DFT results

When ordered ScW0.5Mo0.5 in No. 99 is calculated with HSE06, the calculated band gap Eg is 0.0 eV.

We ran OFR2 on W2TaHfSi2 in No. 42 and found that its density of states within about 0.2 eV of the Fermi energy is 0.715 states/eV per atom.

We ran r2SCAN on SnNiPtLa in No. 160 and found that its volume per atom is 22 Å³/atom.

We ran PET-MAD-S 1.6 (machine-learned potential) on ordered Mg0.5Zn1.5LaAl2 in No. 115 and found that its bulk modulus is 67 GPa.